{"formula": "Bi4Sb2Te3S6", "case": "2D slab", "xc": "PET-OMAD-S (machine-learned potential)", "ΔE_mix vs. isostructural 2D Bi4Sb2Te9 and 2D Bi4Sb2S9 [meV/atom]": 31.64}